First-principles data

crystal, space group, case, method, remark, formation energy [eV]
LiMnPO4, Cmcm, "neutral P vacancy, 28-atom cell, from the pure elements", r2SCAN meta-GGA, not the ground state; doubtful, 8.7
Zn2V3MnO8, C2/m, "neutral vanadium vacancy (Vac_{V}) (site 1 of 2), 28-atom simulation cell, with respect to the elemental phases", HSE06 hybrid DFT, doubtful: it includes the strain energy of another functional's geometry, 6.4
La4Cu3Bi8, P-4m2, "neutral Cu vacancy (site 2 of 3), 30-atom cell, from the pure elements", N12, doubtful: it includes the strain energy of another functional's geometry, 0.4
Cd2Zn4SeTe5, P3m1, "neutral Cd interstitial, 36-atom cell, from the pure elements", GGA-PBEsol, -, 2.0
Zr5TaSi4, P4/m, "neutral Si interstitial, 30-atom cell, from the pure elements", r2SCAN+SOC, doubtful: it includes the strain energy of another functional's geometry, 0.6
V6Al2C, Immm, "neutral Al vacancy, 36-atom cell, from the pure elements", SG4, doubtful: it includes the strain energy of another functional's geometry, 4.0
BaBiO3, R3, "neutral oxygen vacancy (V_{O}) (site 2 of 2), 30-atom simulation cell, with respect to the elemental phases", HSE06 hybrid DFT, doubtful: it includes the strain energy of another functional's geometry, 1.0
YbMgSn, P31m, "neutral Yb-on-Mg antisite, 27-atom cell, from the pure elements", PET-OMat-S (machine-learned potential), -, -0.1
TlCuZrSe3, Cmcm, "neutral zirconium interstitial (Zr_{i}), 36-atom simulation cell, with respect to the elemental phases", r2SCAN meta-GGA, -, 1.1
In4PAs2Sb, P-42m, "neutral arsenic on the antimony site (As_{Sb}), 32-atom simulation cell, with respect to the elemental phases", r2SCAN+SOC, doubtful: it includes the strain energy of another functional's geometry, -0.5
TiIrGe, P-6m2, "neutral titanium vacancy (V_{Ti}), 36-atom simulation cell, with respect to the elemental phases", r2SCAN meta-GGA, -, 2.9
Sr2CaPbSe4, P2/m, "neutral calcium on the lead site (Ca_{Pb}), 32-atom simulation cell, with respect to the elemental phases", GGA-PBEsol, -, -3.1
Ti4TaGe3, I4/mcm, "neutral tantalum vacancy (V_{Ta}), 32-atom simulation cell, with respect to the elemental phases", GGA-PBEsol, -, 2.0
Ir2ZnAl, P4/mmm, "neutral aluminum on the zinc site (Al_{Zn}), 32-atom simulation cell, with respect to the elemental phases", HSE06 hybrid DFT, doubtful: it includes the strain energy of another functional's geometry, -2.0
Ta6Nb2CN3, P2/m, "neutral tantalum vacancy (V_{Ta}) (site 2 of 3), 24-atom simulation cell, with respect to the elemental phases", GGA-PBEsol, -, 3.0
MgZn5S3Te3, P3m1, "neutral Zn vacancy (site 4 of 5), 36-atom cell, from the pure elements", GGA-PBEsol, -, 1.8
CaH2O2, P-3m1, "neutral Li interstitial, 70-atom cell, from the pure elements", PET-OMat-S+D3(BJ) (machine-learned potential), -, -1.1
Mg2Ga3AlO8, C2/m, "neutral lithium interstitial (Li_{i}), 28-atom simulation cell, with respect to the elemental phases", MACE-MPA-0+D3(BJ) (machine-learned potential), -, 0.8
Pb4Sn2Se3Te3, P1, "neutral tin on the selenium site (Sn_{Se}) (site 1 of 3), 24-atom simulation cell, with respect to the elemental phases", r2SCAN meta-GGA, doubtful: it includes the strain energy of another functional's geometry, 2.5
Ga3Al3N4As2, P3m1, "neutral N vacancy (site 4 of 4), 36-atom cell, from the pure elements", DFT-LDA, doubtful: it includes the strain energy of another functional's geometry, 3.0
Ti2Ir2Co2ZnAl, P-4m2, "neutral iridium on the titanium site (Ir_{Ti}) (site 2 of 2), 32-atom simulation cell, with respect to the elemental phases", r2SCAN+rVV10, -, 2.6
Hf4AlC2Se, P-6m2, "neutral selenium on the carbon site (Se_{C}), 32-atom simulation cell, with respect to the elemental phases", MS-PBEl, doubtful: it includes the strain energy of another functional's geometry, 2.2
SnGeSb4Te8, Pm, "neutral tellurium on the antimony site (Te_{Sb}) (site 2 of 4), 28-atom simulation cell, with respect to the elemental phases", HSE06+D3(BJ), doubtful: it includes the strain energy of another functional's geometry, 1.0
Mg3Ir2PtIn3, P-62m, "neutral N interstitial, 27-atom cell, from the pure elements", HSE06 hybrid DFT, doubtful: it includes the strain energy of another functional's geometry, 1.6
TiCu3O4, P2/m, "neutral copper vacancy (V_{Cu}) (site 3 of 3), 32-atom simulation cell, with respect to the elemental phases", optB88-vdW, doubtful: it includes the strain energy of another functional's geometry, 0.8
Be2La2O5, C2/c, "neutral hydrogen interstitial (H_{i}), 36-atom simulation cell, with respect to the elemental phases", HSE06 hybrid DFT, -, 2.2
Ta5W, Cmmm, "neutral tungsten vacancy (V_{W}), supercell of 24 atoms, under tantalum-rich conditions", PET-MAD-S 1.6 (machine-learned potential), -, 2.6
RbLiTeCl6, P312, "neutral lithium interstitial (Li_{i}), 27-atom simulation cell, with respect to the elemental phases", SevenNet-l3i5 (machine-learned potential), -, -2.7
CoPdSb2, P-3m1, "neutral cobalt on the antimony site (Co_{Sb}), 36-atom simulation cell, with respect to the elemental phases", GGA-PBEsol, -, 2.1
SnZrNb2S8, P3m1, "neutral niobium vacancy (V_{Nb}) (site 1 of 2), 48-atom simulation cell, with respect to the elemental phases", r2SCAN+D3(BJ)-ATM, -, 4.7
Ga6N3P2As, Pm, "neutral N vacancy (site 1 of 3), 24-atom cell, from the pure elements", r2SCAN meta-GGA, -, 2.5
Co2AgCu, Cm, "neutral copper on the cobalt site (Cu_{Co}) (next to 9 Co and 3 Cu), 36-atom simulation cell, with respect to the elemental phases", GGA-PBEsol, -, 0.2